Calculations on the O₁₀V₃W(001) surface [#6] with DFT (r2SCAN) yield an adsorption energy of whole H2 in r2SCAN of -0.12 eV. With DFT (r2SCAN), we obtain for Fe5CoAl6 [P2/m] a volume of 12.3 Å³/atom. Calculations on the S₂Sb₃Te₂(201̄) surface [#12] with r2SCAN+rVV10 yield a surface energy of 0.26 J/m2. Calculations on PtReN2 [P63/mmc] with DFT-PBEsol yield a formation energy of -0.26 eV/atom. Calculations on the AuCu(112) surface [#141] with DFT (r2SCAN) yield a work function of 4.95 eV. Calculations on BO₃Rb₃ [#167] with DFT (r2SCAN) yield a density of 3.69 g/cm³, an energy above competing phases of 35 meV/atom and a cohesive energy of 4.43 eV/atom. With DFT (r2SCAN), we obtain for the Al₃Ga₅GeO₁₄(101̄) surface [#12] an ionization energy of 8.21 eV. With DFT (LDA), we obtain for C₆NaSn₂Ta₇ [#160] a computed band gap of 0.00 eV. Calculations on the In₄Pt₂Zr₅(210) surface [#62] with DFT (r2SCAN) yield a surface energy of 1.54 J/m2. Calculations on BBe₂N₄P [#82] with r2SCANh yield a volume of 7.2 Å³/atom. With hybrid DFT (HSE06), we obtain for ILiMn₁₄S₁₄ [#82] a largest atomic moment of 4.31 μB, a magnetisation of 0.00 T and a lead of parallel spins over the best other order of -108 meV per magnetic atom. With DFT (r2SCAN), we obtain for CuAuBe4 [F-43m] a volume of 9.8 Å³/atom. With DFT (r2SCAN), we obtain for S₅Ta₉ [#129] a bulk modulus of 72 GPa. Calculations on Ag₅BiCs₁₂CuTe₂₄V₅ [#1] with hybrid DFT (HSE06) yield a computed band gap of 1.34 eV. With DFT (r2SCAN), we obtain for β-LiNaO₄S [#159] a net magnetic moment of 0.00 μB/atom. Calculations on Pt2Ti13N12 [R-3m] with DFT (r2SCAN) yield a bulk modulus of 277 GPa. With r2SCAN+rVV10, we obtain for Ba₃IrO₆ [#14] a density of 7.31 g/cm³, an energy above competing phases of -38 meV/atom and a cohesive energy of 5.46 eV/atom. Calculations on Nb4Mo10P7S14 [P-6] with r2SCAN+rVV10 yield a shear modulus of 42 GPa and a Young's modulus of 106 GPa. Calculations on the Nb₄O₂₁SnTa₄(100) surface [#13] with DFT (r2SCAN) yield a surface energy of 0.45 J/m2. Calculations on MnRuRh2GaSi [P3m1] with DFT (r2SCAN) yield a bulk modulus of 224 GPa. With hybrid DFT (HSE06), we obtain for Hf₂N₅Re [#58] a computed least direct gap of 2.91 eV and a computed band gap with spin-orbit coupling of 2.80 eV. Calculations on the (001) surface of Ca3Fe2Te2O12 [I41/acd] with DFT (r2SCAN) yield a surface energy of 1.06 J/m2. With hybrid DFT (HSE06), we obtain for AsCuGeS [#160] a net magnetic moment of 0.00 μB/atom. Calculations on CsPd₃Se₃ [#69] with DFT (r2SCAN) yield a formation energy of -0.55 eV/atom.